Computed values

Compound  Symmetry  Case  Theory  Cleavage energy [J/m2]
BiSbS3  C2/m  nanosheet, 2-layer  r2SCAN+D3(BJ)  0.27
SnMo2WS8  Pm  nanosheet, 1 layer thick  rev-vdW-DF2  0.36